Computed values

* Ca6Pd2Ge (P31m): r²SCAN density of states N(E) averaged over approximately EF ± 0.4 eV 0.555 states/eV per atom
* tetragonal SrCu2SiS4 (I-42m), (100) face, 6.1 Å thick: GGA-PBEsol electron affinity χ 3.43 eV
* MnCo2Al, (110) film, about 10 Å thick: HSE (remark: doubtful: the cells may be in different spin or electronic states, so their differences needn't come from the stated change) WF 4.53 eV
* tetragonal cobalt digermanide (I4/mcm): MS-PBEl density of states N(E) averaged over approximately EF ± 0.2 eV 0.406 states/eV per atom